Compound & Case & Method & Remark & Reactive adsorption energy relative to the gas-phase molecule (negative = exothermic) [eV] \\
\hline
CF$_{3}$ on Si(111) terminated by one H atom per surface Si atom & coverage 0.87 per nm², reacted: CHF3 (with H from the surface, unbound) & ωB97M-V//r2SCAN+rVV10 & not checked against measurements; other products may be lower & -1.35 \\
Hf(NMe2)4 adsorbed on Ge(100)-(2×1), with one SH and one H on each dimer, and every SH on the same side of the row & coverage 0.78 per nm², reacted: HfC8H25N4 (with H from the surface, on S) & ωB97M-V//r2SCAN+rVV10 & not checked against measurements; other products may be lower & -1.39 \\
HCOOH adsorbed on GaN(0001) with NH$_{2}$ on 3/4 of the top Ga atoms and NH$_{3}$ on the remaining 1/4 & coverage 0.95 per nm², reacted: split into CHO2 (unbound) and H (on N), 1 O-H bond opened & RPBE-D3//r2SCAN+rVV10 & not checked against measurements; the slab has an unscreened polarization field; other products may be lower & -0.78 \\